Simulation summary

At the r2SCAN meta-GGA level, RbNiO$_6$I (P312) (remark: without LO-TO splitting) shows a highest-frequency Γ mode without LO–TO splitting of 710 cm-1.
According to PET-OMat-S (machine-learned potential), Pb$_5$Sn$_3$ intermetallic (P4/mmm) (remark: without LO-TO splitting) has a highest-frequency Γ mode without LO–TO splitting of 94 cm-1.
According to PET-OMAD-S (machine-learned potential), InGa$_3$N$_2$As$_2$ (P3m1) (remark: without LO-TO splitting) has a highest-frequency Γ mode without LO–TO splitting of 602 cm-1.
According to r2SCAN+D3(BJ), C$_{20}$H$_{10}$N$_2$ (P$\bar{1}$) (remark: without LO-TO splitting) has a highest-frequency Γ mode without LO–TO splitting of 3215 cm-1.
According to PET-OMat-S (machine-learned potential), HfPd$_2$NiGe$_2$ (hafnium palladium nickel germanide) (P$\bar{4}$m2) (remark: without LO-TO splitting) has a highest-frequency Γ mode without LO–TO splitting of 194 cm-1.
At the MACE-MPA-0 (machine-learned potential) level, YHfNO$_2$ (I2$_1$2$_1$2$_1$) (remark: without LO-TO splitting) shows a highest-frequency Γ mode without LO–TO splitting of 810 cm-1.
According to rVV10, C5H12S4 (I-4) (remark: without LO-TO splitting) has a highest-frequency Γ mode without LO–TO splitting of 3025 cm-1.
At the Stillinger-Weber (force field) level, CdZn4Se3Te2 (Cm) (remark: without LO-TO splitting) shows a highest-frequency Γ mode without LO–TO splitting of 321 cm-1.